Simulation summary

| Compound | Case | Method | Remark | Result |
|---|---|---|---|---|
| otherwise H-covered Si(001)-2×1 | reaction SiH3Cl(g) → SiH3* + Cl* (dissociative adsorption) at the two atoms of one dimer (bare Si and bare Si), 2.36 nm² cell | transition-state theory on HSE06-D3(BJ)//r²SCAN+rVV10 with a CCSD(T) cluster correction | r2SCAN+rVV10 missed its lab check on barriers | log10 of the rate of crossing the barrier in s⁻¹ (from the gas at 1 Torr, per free site, 400 °C) 2.4; log10 of the rate of crossing the barrier in s⁻¹ (from the gas at 1 Torr, per free site, 600 °C) 2.4; log10 of the rate of crossing the barrier in s⁻¹ (from the gas at 1 Torr, per free site, 800 °C) 2.4; log10 of the rate of crossing the barrier in s⁻¹ (from the gas at 1 Torr, per free site, 1000 °C) 2.4; log10 of the rate constant of crossing the barrier in s⁻¹ (from the adsorbed state, 400 °C) 10.1; log10 of the rate constant of crossing the barrier in s⁻¹ (from the adsorbed state, 600 °C) 10.7 |
| a-SiO2 (1.4 free OH nm⁻²) | etch step (*O)3SiF + HF(g) → (*O)2SiF2 + *OH (HF breaking the Si-O back bond), central Si with r(Si–F) = 1.58 Å and r(Si–O) = 1.62, 1.64, 1.66 Å before reaction, scissile bond 1.66 Å, A_cell = 1.45 nm² | transition-state theory on r²SCAN+rVV10 | this method missed its lab check on barriers; one patch of a glass that a learned potential made; one site of one small amorphous model; the surface is metastable, as it has a lower form | log10 of the rate of crossing the barrier in s⁻¹ (from the gas at 1 Torr, per free site, 25 °C) -2.0; log10 of the rate of crossing the barrier in s⁻¹ (from the gas at 1 Torr, per free site, 250 °C) -0.1; log10 of the rate of crossing the barrier in s⁻¹ (from the gas at 1 Torr, per free site, 600 °C) 0.9; log10 of the rate constant of crossing the barrier in s⁻¹ (from the adsorbed state, 25 °C) 0.4; log10 of the rate constant of crossing the barrier in s⁻¹ (from the adsorbed state, 250 °C) 5.4; log10 of the rate constant of crossing the barrier in s⁻¹ (from the adsorbed state, 600 °C) 8.0 |
| amorphous Si3N4 slab bearing 4.3 NH2 and 4.3 NH per square nanometer of surface | etch step (*N)3Si(NH2) + HF(g) → (*N)2SiF(NH2) + *NH (HF breaking the Si-N back bond, with a neighbouring group of the surface as the proton's relay), at the silicon atom originally bound to nitrogen at 1.73, 1.73, 1.79 and 1.79 Å, with the 1.79 Å bond being cleaved, 1.16 nm² slab model | transition-state theory on r²SCAN+rVV10 | this method missed its lab check on barriers; a higher saddle may lie on the way; its edge-sharing tetrahedra may be unusually reactive; one patch of a glass that a learned potential made; one site of one small amorphous model; the surface is metastable, as it has a lower form | log10 of the rate of crossing the barrier in s⁻¹ (from the gas at 1 Torr, per free site, 250 °C) -2.9; log10 of the rate of crossing the barrier in s⁻¹ (from the gas at 1 Torr, per free site, 600 °C) -1.2; log10 of the rate constant of crossing the barrier in s⁻¹ (from the adsorbed state, 25 °C) -12.8; log10 of the rate constant of crossing the barrier in s⁻¹ (from the adsorbed state, 250 °C) -2.3; log10 of the rate constant of crossing the barrier in s⁻¹ (from the adsorbed state, 600 °C) 3.2 |
| H-terminated Si(001)-(2×1) except at the reaction site | reaction SiH2Cl2(g) → SiH2Cl* + Cl* (dissociative adsorption) at the two atoms of one dimer (bare Ge and bare Ge), lateral cell area of 2.36 nm² | transition-state theory on ωB97M-V//r²SCAN+rVV10 | r2SCAN+rVV10 missed its lab check on barriers | log10 of the rate of crossing the barrier in s⁻¹ (from the gas at 1 Torr, per free site, 400 °C) 1.5; log10 of the rate of crossing the barrier in s⁻¹ (from the gas at 1 Torr, per free site, 600 °C) 1.5; log10 of the rate of crossing the barrier in s⁻¹ (from the gas at 1 Torr, per free site, 800 °C) 1.5; log10 of the rate of crossing the barrier in s⁻¹ (from the gas at 1 Torr, per free site, 1000 °C) 1.6; log10 of the rate constant of crossing the barrier in s⁻¹ (from the adsorbed state, 400 °C) 8.7; log10 of the rate constant of crossing the barrier in s⁻¹ (from the adsorbed state, 600 °C) 9.4 |
| clean a-HfO2 | etch step CH3F(g) → CH3 (on 1 O) + F (on 1 Hf) (CH3F breaking its C-F bond), A = 1.19 nm² per surface cell | transition-state theory on rev-vdW-DF2//r²SCAN+rVV10 | not checked against measurements; one patch of a glass that a learned potential made | log10 of the rate of crossing the barrier in s⁻¹ (from the gas at 1 Torr, per free site, 250 °C) 0.0; log10 of the rate of crossing the barrier in s⁻¹ (from the gas at 1 Torr, per free site, 600 °C) 0.9; log10 of the rate constant of crossing the barrier in s⁻¹ (from the adsorbed state, 25 °C) -4.2; log10 of the rate constant of crossing the barrier in s⁻¹ (from the adsorbed state, 250 °C) 2.8; log10 of the rate constant of crossing the barrier in s⁻¹ (from the adsorbed state, 600 °C) 6.6 |
| (0001) face of 4H-SiC with every outermost silicon atom terminated by a single OH | etch step (*C)3Si(OH) + HF(g) → (*C)2SiF(OH) + *CH (HF breaking the Si-C back bond), 0.98 nm² slab model | transition-state theory on HSE06-D3(BJ)//r²SCAN+rVV10 with a ωB97M-V cluster correction | r2SCAN+rVV10 missed its lab check on barriers; on the hexagonally stacked one of this polytype's two terraces | log10 of the rate of crossing the barrier in s⁻¹ (from the gas at 1 Torr, per free site, 25 °C) -50.0; log10 of the rate of crossing the barrier in s⁻¹ (from the gas at 1 Torr, per free site, 250 °C) -27.6; log10 of the rate of crossing the barrier in s⁻¹ (from the gas at 1 Torr, per free site, 600 °C) -15.6; log10 of the rate constant of crossing the barrier in s⁻¹ (from the adsorbed state, 25 °C) -46.3; log10 of the rate constant of crossing the barrier in s⁻¹ (from the adsorbed state, 250 °C) -21.1; log10 of the rate constant of crossing the barrier in s⁻¹ (from the adsorbed state, 600 °C) -7.6 |
| Cl-covered Ge(111) with one adatom bound to each topmost Ge | etch step (*Ge)3GeCl + HF(g) → (*Ge)3GeF + HCl(g) (HF replacing Cl), 1.25 nm² slab model | transition-state theory on r²SCAN+rVV10 | this method missed its lab check on barriers | log10 of the rate of crossing the barrier in s⁻¹ (from the gas at 1 Torr, per free site, 25 °C) -12.3; log10 of the rate of crossing the barrier in s⁻¹ (from the gas at 1 Torr, per free site, 250 °C) -5.9; log10 of the rate of crossing the barrier in s⁻¹ (from the gas at 1 Torr, per free site, 600 °C) -2.4; log10 of the rate constant of crossing the barrier in s⁻¹ (from the adsorbed state, 25 °C) -6.3; log10 of the rate constant of crossing the barrier in s⁻¹ (from the adsorbed state, 250 °C) 1.0 |
| bare (-111) surface of monoclinic ZrO2 | etch step CCl4(g) → CCl3 (near the surface, with no covalent bond to it) + Cl (on 1 Zr), where the CCl3 is held as a cation (CCl4 breaking its C-Cl bond), A = 1.33 nm² per surface cell | transition-state theory on r²SCAN+rVV10 | not checked against measurements | log10 of the rate of crossing the barrier in s⁻¹ (from the gas at 1 Torr, per free site, 250 °C) -1.4; log10 of the rate of crossing the barrier in s⁻¹ (from the gas at 1 Torr, per free site, 600 °C) 0.0; log10 of the rate constant of crossing the barrier in s⁻¹ (from the adsorbed state, 25 °C) -5.3; log10 of the rate constant of crossing the barrier in s⁻¹ (from the adsorbed state, 250 °C) 2.6; log10 of the rate constant of crossing the barrier in s⁻¹ (from the adsorbed state, 600 °C) 6.7 |